- amorphous In-Zn mixed oxide with a molar In-to-Zn ratio of 5:1, O atom (bonded to 3 In and 1 Zn at 2.07 to 2.19 Å), sample 2, generated by quenching, no defect introduced: r²SCAN with semicore states (remark: such values missed their lab check; a learned potential made the glass) C_Q(¹⁷O) -3.60 MHz
- BN (F-43m), Sb on B's site, neutral: HSE06 (partly with r²SCAN force constants) + T-matrix and Boltzmann transport (remark: the same calculation in r2SCAN missed its lab check; rough, as it's largely extrapolated to long waves; from a small supercell, whose images affect the defect strongly) lattice thermal conductivity at 300 K for a defect concentration of 1 × 10²¹ cm⁻³ 60.6 W/m·K
- (010)-oriented NiSi with a bare surface (Pnma axes, b shorter than a and c), etch step ClF3(g) → Cl (on 1 Si) + 2 F (each on 1 Si) + F (on 2 Ni) (ClF3 breaking its Cl-F bond), surface area of 1.13 nm² per cell: r²SCAN+rVV10 (remark: not checked against measurements; the surface is metastable, as it has a lower form) E(product) − E(separated reactants) -12.10 eV
- dissociation of adsorbed SiHF into adsorbed SiF and an adsorbed H atom on Ni-terminated δ-Ni2Si(100) (axes b < a < c): harmonic transition-state theory on r²SCAN+rVV10//rev-vdW-DF2 (remark: the same calculation in rev-vdW-DF2 missed its lab check on barriers) decadic logarithm of the forward rate coefficient in s⁻¹ at 200 °C 9.6, decadic logarithm of the forward rate coefficient in s⁻¹ at 300 °C 10.4, decadic logarithm of the forward rate coefficient in s⁻¹ at 400 °C 10.9, lg(k_rev/s⁻¹) at 300 °C, site-normalised, unit coverages 13.1